We ran r²SCAN+rVV10 on a short-circuited Re(0001)/wurtzite ZnO(0001)/Re(0001) capacitor (8 cation planes thick, hcp Re strained to fit the film, single domain) (remark: not checked against measurements; an interface reacted) and found that its through-thickness strain in the middle of the film relative to bulk strained to the same in-plane lattice is 0.3 %.
We ran r²SCAN+rVV10 on a P4mm PbTiO3(001) ferroelectric capacitor with RuO2-terminated SrRuO3(001) top and bottom electrodes in short circuit (17 cation planes, terminated by PbO, cubic perovskite SrRuO3 electrode lattice-matched to the film by strain, abrupt single-domain supercell, the film's outermost cations at the top interface exchanged entirely for La, polarized away from that La-substituted interface) (remark: not checked against measurements) and found that its through-thickness strain in the middle of the film relative to bulk strained to the same in-plane lattice is -1.6 % and its mean bulk cation–anion polar displacement along the out-of-plane direction is 0.41 angstrom.
When FE PbZr0.5Ti0.5O3 (tetragonal, P4mm, (001) orientation) between the Rh-terminated faces of two RhAl(001) electrodes shorted together (16 cation planes thick, ending in (Zr,Ti)O2 below and PbO above, ordered alloy, CsCl-type RhAl strained to fit the film, abrupt single-domain model, polarized away from the top interface) is calculated with r²SCAN+rVV10 (remark: not checked against measurements; the electrode is strained by up to 5.2%), the through-thickness strain in the middle of the film relative to bulk strained to the same in-plane lattice is -1.2 %.
When tetragonal (P4mm) BaTiO3(001) sandwiched between short-circuited Cr(001) electrodes (16 cation planes thick, ending in TiO2 below and BaO above, bcc Cr strained to fit the film, abrupt single-domain model, polarized away from the top interface) is calculated with r²SCAN+rVV10 (remark: not checked against measurements), the through-thickness strain in the middle of the film relative to bulk strained to the same in-plane lattice is 0.1 % and the mean bulk cation–anion polar displacement along the out-of-plane direction is 0.14 angstrom.